First-principles data

DFT-r2SCAN predicts that a (111) slab of cubic Br6K2V (Fm-3m) (slab thickness = 5.9 Å) has a magnetic moment per atom of 0.11 μ_B/atom.